Task: estimate the r²SCAN result for DyMnGe (Pnma).
Answer: highest spin magnetic moment μ$_{spin}$ in any atom-centred sphere with 4f moments left out 3.78 μ_B and altermagnetic stabilisation energy, min E$_{other}$ − min E$_{AM}$ -27 meV per magnetic atom

Q: What does r²SCAN give for HoMnB4 (Pbam)?
A: The highest spin magnetic moment μ$_{spin}$ in any atom-centred sphere with 4f moments left out is 2.01 μ_B, the average spin splitting within 1 eV below the valence band maximum is 0.045 eV, the mean spin-splitting energy over the first 1 eV of the unoccupied bands is 0.052 eV, the maximum spin polarisation of the current is 23 % and the altermagnetic stabilisation energy, min E$_{other}$ − min E$_{AM}$ is 2.1 meV per magnetic atom.

Task: estimate the r²SCAN result for Tb$_3$FeAlS$_7$ (P6$_3$).
Answer: highest spin magnetic moment μ$_{spin}$ in any atom-centred sphere with 4f moments left out 3.33 μ_B, average spin splitting within 1 eV below the valence band maximum 0.018 eV and mean spin-splitting energy over the first 1 eV of the unoccupied bands 0.008 eV

Task: estimate the r²SCAN result for SmMn6Ge6 (P6/mmm).
Answer: highest spin magnetic moment μ$_{spin}$ in any atom-centred sphere with 4f moments left out 2.48 μ_B and altermagnetic stabilisation energy, min E$_{other}$ − min E$_{AM}$ -147 meV per magnetic atom